Calculated properties

Formula, Space group, Case, Method, Remark, Result
Hf2Rh2Zn, Immm, on the lattice of Hf2Co2Zn, PBEsol, -, reflectance at 589 nm 54.23 %; refractive index at 589 nm 2.469; extinction coefficient at 589 nm 3.089; refractive index at 193 nm 1.547; extinction coefficient at 193 nm 2.085
Sr2Ag2SeTeF2, Cm, -, HSE06, -, volume 21.7 Å³/atom
arsenic(II) sulfide, "Cmc21, no. 36", at 4.5 GPa, TASK, -, density of states within about 0.4 eV of the Fermi level 0.286 states/eV per atom
Hf2Nb5, "I4/mmm, no. 139", -, MS-B86bl, -, density of states within about 0.2 eV of the Fermi level 1.479 states/eV per atom
Ag2CuAsS4, "Fmm2, no. 42", -, r2SCAN, -, density 4.787 g/cm³; mean distance to the nearest neighbour 2.312 Å
KZnInCl6, "P312, no. 149", -, PBEsol, -, mean electron mass 0.63 m_e
TiTaNiAl5, P2, -, LDA, -, density of states within about 0.2 eV of the Fermi level 0.669 states/eV per atom
HfZrB, "P2/m, no. 10", -1.6% biaxial strain in the (001) plane, r2SCAN, -, lattice constant a 5.429 Å; lattice constant b 3.130 Å; lattice constant c 11.57 Å; density 9.593 g/cm³; mean distance to the nearest neighbour 2.467 Å; shortest distance from Zr to its first shell of neighbours 2.512 Å
MoPd7, I4/mmm, "-2.25% biaxial strain in the (100) plane, other dimensions held", HSE06, -, calculated band gap 0.00 eV
GeSeTe, -, "sheet, -0.5% biaxial strain in its plane", WC, -, density of states within about 0.2 eV of the Fermi level 0.520 states/eV per atom
MnCo, Pm-3m, "+4.5% uniaxial strain along [001], other dimensions held", LDA, -, "orbital moment of the most magnetic element 0.030 μB; energy relative to the unstrained cell 21.43 meV/atom; uniaxial stress, positive in tension 14.00 GPa"
DyCu2Sn2, "I4/mmm, no. 139", -, PET-OMat-S (machine-learned potential), without LO-TO splitting, top optical phonon 202 cm-1
Mg2In2Se3Te2, "P-3m1, no. 164", -, LDA, doubtful: it includes the strain energy of another functional's geometry, energy of formation -0.73 eV/atom
HfCo5, "F-43m, no. 216", -, PBEsol, -, calculated band gap 0.00 eV
Mg2AgO6I, "R3, no. 146", R3 order with 62% unlike pairs, vdW-DF-cx, doubtful: it includes the strain energy of another functional's geometry, energy relative to the R3 order with 100% unlike pairs 40.42 meV/atom
MoCo5Pt6, Immm, at 6 GPa, EAM (force field), -, volume 13.0 Å³/atom